First-principles data

We ran ωB97M-V/SMD//B3LYP-D4 with 12 explicit outer waters on aqueous [Ni(NH3)2(OH)(H2O)3]⁺ (octahedral, triplet) and found that its total outer-water charge (IAO) is 0.02 e. When aqueous [Fe(HP2O7)(OH)(H2O)3]⁻ (octahedral, sextet, ligand bound by 2 phosphoryl O, protonated at phosphoryl O; ligand, in any protonation state: pyrophosphate) is calculated with ωB97M-V/SMD//B3LYP-D4 with 12 explicit outer waters, the total outer-water charge (IAO) is -0.11 e. We ran ωB97M-V/SMD//B3LYP-D4 with 12 explicit outer waters on aqueous [SiO(C2H2O3)(OH)2]²⁻ (tetrahedral, singlet, ligand bound by 1 alcohol O; ligand, in any protonation state: glycolate) and found that its total outer-water charge (IAO) is -0.58 e. When TeO₂F₃(OH)²⁻ (aq) (oct., spin mult. 1) is calculated with ωB97M-V/SMD//B3LYP-D4 with 12 explicit outer waters, the total outer-water charge (IAO) is -0.49 e. We ran ωB97M-V/SMD//B3LYP-D4 with 12 explicit outer waters on aqueous [Co(C4H4O6)(H2O)4]⁺ (octahedral, singlet, ligand bound by 1 alcohol O and 1 carboxyl O, protonated at alcohol O and carboxyl O; ligand, in any protonation state: L-tartrate) and found that its total outer-water charge (IAO) is 0.44 e. We ran ωB97M-V/SMD//B3LYP-D4 with 12 explicit outer waters on [Cr(NH₃)₄(H₂O)₂]³⁺(aq) (octahedral structure, 2S + 1 = 4) and found that its total outer-water charge (IAO) is 0.58 e. When [Ru(C₂H₃O₂)₂(H₂O)₄]⁺(aq) (octahedral, doublet, ligand bound by 2 carboxyl O; ligand, in any protonation state: acetate) is calculated with ωB97M-V/SMD//B3LYP-D4 with 12 explicit outer waters, the total outer-water charge (IAO) is 0.37 e. When [Ru(C₄H₄NO₂)(H₂O)₅]²⁺ in aqueous solution (octahedral, doublet, ligand bound by 1 amide N; ligand, in any protonation state: succinimidate) is calculated with ωB97M-V/SMD//B3LYP-D4 with 12 explicit outer waters, the total outer-water charge (IAO) is 0.65 e. When [Zn(C₂H₆O₇P₂)(H₂O)₄]⁰(aq) (octahedral, singlet, ligand bound by 2 phosphoryl O, protonated at alcohol O and phosphoryl O ×2; ligand, in any protonation state: 1-hydroxyethane-1,1-diphosphonate) is calculated with ωB97M-V/SMD//B3LYP-D4 with 12 explicit outer waters, the total outer-water charge (IAO) is 0.11 e. We ran ωB97M-V/SMD//B3LYP-D4 with 12 explicit outer waters on [Ni(C₃H₅NO₂S)(H₂O)₃]⁰(aq) (octahedral, triplet, ligand bound by 1 amine N, 1 carboxyl O and 1 thiol S; ligand, in any protonation state: L-cysteinate) and found that its total outer-water charge (IAO) is -0.04 e. We ran ωB97M-V/SMD//B3LYP-D4 with 12 explicit outer waters on aqueous [FeCl(OH)(H2O)4] (octahedral, quintet) and found that its total outer-water charge (IAO) is 0.00 e. We ran ωB97M-V/SMD//B3LYP-D4 with 12 explicit outer waters on aqueous [FeF3(OH)(H2O)2]⁻ (octahedral, sextet) and found that its total outer-water charge (IAO) is -0.16 e.